Computed values

r2SCAN+rVV10 run on Sn5S6Se4 in P-3m1, trigonal, neutral vacant S site (Va_S) (site 1 of 3), 45 atoms per supercell, pure elements as reference finished: formation energy E_f = 1.7 eV
PBEsol run on Rb2PdF3Cl in Amm2, orthorhombic, neutral native Pd interstitial (Pd_i), 28 atoms per supercell, pure elements as reference finished: formation energy E_f = 1.9 eV
MS-PBEl run on Rh5NiS8 in I-4m2, tetragonal, neutral vacant Rh site (Va_Rh) (4-fold site), 28 atoms per supercell, pure elements as reference (remark: doubtful: it includes the strain energy of another functional's geometry) finished: formation energy E_f = 0.8 eV
MACE-MPA-0 (machine-learned potential) run on UCdO4 in Cmmm, orthorhombic, neutral vacant O site (Va_O) (3-fold site), 24 atoms per supercell, pure elements as reference finished: formation energy E_f = 3.5 eV
HSE06 run on CsNa2Bi in Pmmn, orthorhombic, neutral vacant Bi site (Va_Bi), 32 atoms per supercell, pure elements as reference (remark: doubtful: it includes the strain energy of another functional's geometry) finished: formation energy E_f = 2.6 eV
optB88-vdW run on V2Ru3 in I4/mmm, neutral Ru vacancy (4-fold site), 25-atom cell, V-rich (remark: doubtful: it includes the strain energy of another functional's geometry) finished: formation energy E_f = 0.8 eV
r²SCAN run on Ti4CoZn3 in P4/mmm, tetragonal, neutral Co-on-Zn antisite (Co_Zn) (next to 8 Ti and 6 Zn), 32 atoms per supercell, pure elements as reference (remark: doubtful: the cells may be in different spin or electronic states, so their differences needn't come from the stated change) finished: formation energy E_f = -1.6 eV
PBEsol run on Mn6GeSi in P4/mmm, tetragonal, neutral Ge-on-Mn antisite (Ge_Mn) (next to 8 Mn and 4 Si), 32 atoms per supercell, pure elements as reference finished: formation energy E_f = 0.1 eV